{"formula": "Ga4MgSc5", "sg": "P4/mmm", "xc": "DFT-r2SCAN", "resistivity–mean free path product along the worst axis [×10⁻¹⁶ Ω m²]": 47.6}